1. ordered Sn₀.₈Ge₀.₂Te in I4, under biaxial strain of +1% in the (001) plane: r²SCAN calculated VBM–CBM gap 0.64 eV
2. AlGeMn₂Pt₂Ti₂ in P-4m2: HSE06 calculated VBM–CBM gap 0.00 eV
3. ordered Sc₂P₀.₅As₀.₅Bi in P2/m, under biaxial strain of -3% in the (010) plane: HSE06 calculated VBM–CBM gap 0.00 eV
4. ordered MoSSe₀.₅Te₀.₅, ultrathin sheet: HSE06 calculated VBM–CBM gap 1.90 eV
5. Ba₂HP in P4/nmm, at the lattice parameters of Ba₂AsH: GW (G₀W₀@HSE06) calculated VBM–CBM gap 1.75 eV
6. ordered SrHgIn₀.₅Ga₂.₅ in C2: HSE06 calculated VBM–CBM gap 0.00 eV
7. B8 beryllium selenide, at a pressure of 6 GPa: HLE16 calculated VBM–CBM gap 0.95 eV [experimental value: BeSe (adamantine, F-43m) at ambient pressure: band gap 4.3 eV (300 K)]
8. InGa2AlAs4 in I-4, on the lattice of InGa2AlP4: HSE06 calculated VBM–CBM gap 1.95 eV
9. Cu₄PdPtZn₆ in I4/mmm: HISS calculated VBM–CBM gap 0.00 eV
10. iridium(VI) oxide in R-3c, under biaxial strain of +2% in the (11-20) plane: r²SCAN calculated VBM–CBM gap 0.00 eV
11. AlBNP in C2/m: revM06 calculated VBM–CBM gap 3.61 eV
12. BiMgTa in P4/nmm, at the lattice parameters of MgHfBi: HSE06 calculated VBM–CBM gap 0.00 eV